monoclinic HfO2 (space group #14), (Sn_Hf–O_i) defect complex, charge +1, C1 symmetry, atom: the defect's O, with 1 O and 2 Hf as neighbours by r2SCAN meta-GGA → maximum eigenvalue of the atom's 3×3 on-site Hessian block (all other atoms frozen) 25.2 eV/Å², on-site IFC (intermediate axis, other atoms fixed) 14.9 eV/Å², on-site force constant along the softest direction (all other atoms fixed) 5.67 eV/Å²